silicon-I, Clᵢ–C_Si, defect charge -1, Cs symmetry, near-C3v geometry by RPBE at r²SCAN's lattice => mean bond length d_C–Si from the defect C to its 3 nearest Si atoms (64-atom host supercell, 1×1×1 k-mesh) 1.919 Å, Cl-Si bond distance at the defect in the 64-site cell with one k-point 2.074 Å